Calculated properties

DFT (r2SCAN) run on CuPt₂S₄ (space group P2/m), Zn on the Cu site, 1 in 4 finished: substitution energy E_sub = -0.2 eV
HSE06+D3(BJ) run on GaS (space group R-3m), Mo substituting for Ga, 1 in 14 (remark: doubtful: it includes the strain energy of another functional's geometry) finished: substitution energy E_sub = 3.1 eV
DFT (LDA) run on Pd3In7 (space group Im-3m), Ta substituting for In (7-fold site), 1 in 28 (remark: doubtful: it includes the strain energy of another functional's geometry) finished: substitution energy E_sub = 2.4 eV
DFT-PBEsol run on SrRuO3 (space group I4/mcm), Ni substituting for Ru, 1 in 8 (remark: doubtful) finished: substitution energy E_sub = 0.3 eV
DFT (r2SCAN) run on Mn₂CuS₄ (space group I4₁/amd), Co on the Mn site, 1 in 8 finished: substitution energy E_sub = 1.0 eV
PET-MAD-S 1.6 (machine-learned potential) run on Al₂Ag₂Y (space group Cmme), In on the Al site (5-fold site), 1 in 12 finished: substitution energy E_sub = 0.1 eV
DFT (LDA) run on MoI3 (space group Pmmn), Se substituting for I (site 2 of 4), 1 in 24 (remark: doubtful: it includes the strain energy of another functional's geometry) finished: substitution energy E_sub = -2.5 eV
DFT (r2SCAN) run on AgYSSe (space group P2₁), P on the Se site, 1 in 8 finished: substitution energy E_sub = 2.3 eV
SOGGA run on In₉Rh₂ (space group P2₁/c), Pt on the Rh site, 1 in 8 (remark: doubtful: it includes the strain energy of another functional's geometry) finished: substitution energy E_sub = 0.1 eV
r2SCAN+rVV10+SOC run on Cd₂CaCs₂Te₄ (space group P1̄), Ba on the Cs site, 1 in 8 (remark: doubtful: it includes the strain energy of another functional's geometry) finished: substitution energy E_sub = 0.1 eV
SOGGA run on Mg4Co (space group I4/m), Cd substituting for Mg, 1 in 20 finished: substitution energy E_sub = -0.2 eV
hybrid DFT (HSE06) run on YB₄ (space group P4/mbm), Sc on the Y site, 1 in 8 finished: substitution energy E_sub = 0.7 eV
r2SCAN+SOC run on Co₃Si₂ (space group P3̄m1), Sb on the Si site, 1 in 12 finished: substitution energy E_sub = 2.5 eV
DFT (r2SCAN) run on Sn3PtS7Se (space group Cm), In substituting for Sn (next to 6 S), 1 in 6 finished: substitution energy E_sub = 0.6 eV
PET-OMat-S (machine-learned potential) run on MnCrVTi (space group P4mm), Fe on the Mn site, 1 in 8 finished: substitution energy E_sub = -0.1 eV
DFT (r2SCAN) run on Nb₃Si₂ (space group P4/mbm), Re on the Si site, 1 in 12 finished: substitution energy E_sub = 2.4 eV
hybrid DFT (HSE06) run on Cu₂GeS₃ (space group Imm2), Bi on the Ge site, 1 in 5 finished: substitution energy E_sub = 1.1 eV
r2SCAN+D3(BJ) run on ordered Mg₀.₂₅Cd₀.₇₅Te (space group P4̄3m), Sb on the Te site, 1 in 16 finished: substitution energy E_sub = 2.0 eV
DFT (r2SCAN) run on Sc7NiCl12 (space group R-3), Ca substituting for Sc (next to 6 Cl), 1 in 14 finished: substitution energy E_sub = -1.6 eV
DFT-PBEsol run on FeLa₂LiO₆ (space group R3̄), Pt on the Li site, 1 in 4 (remark: not the ground state) finished: substitution energy E_sub = 3.7 eV
DFT (r2SCAN) run on AlVO4 (space group F-43m), Ru substituting for V, 1 in 4 finished: substitution energy E_sub = 7.6 eV
DFT-PBEsol run on BiRhMg₂O₆ (space group R3), Ti on the Rh site, 1 in 4 finished: substitution energy E_sub = -6.9 eV
PET-MAD-S 1.6 (machine-learned potential) run on K₂Te₃ (space group Pnma), Ra on the K site, 1 in 16 finished: substitution energy E_sub = -1.2 eV
DFT (r2SCAN) run on Cu₃Ag₅ (space group P4/mmm), Au on the Ag site (site 2 of 3), 1 in 20 finished: substitution energy E_sub = -0.3 eV